## bare W(110) versus amorphous Si3N4 with 4.3 NH2 and 4.3 NH per nm², initial uptake of HfCl4 with no inhibitor, precursor at 10 Pa
transition-state theory on optB88-vdW//r²SCAN+rVV10 (no better than guessing on published processes) results
remark: r2SCAN+rVV10 missed its lab check on sticking probabilities; first steps on ideal surfaces, not a film's selectivity; one patch of a glass that a learned potential made; the slab has a lower form; this approach missed its lab check on selectivity; uptake on Si3N4 may be too high; uptake on W(110) may be too high
log10 of the ratio of the uptake rate on W(110) to that on Si3N4 at 150 °C: 0.0
log10 of the ratio of the uptake rate on W(110) to that on Si3N4 at 250 °C: 0.0
log10 of the ratio of the uptake rate on W(110) to that on Si3N4 at 350 °C: 0.0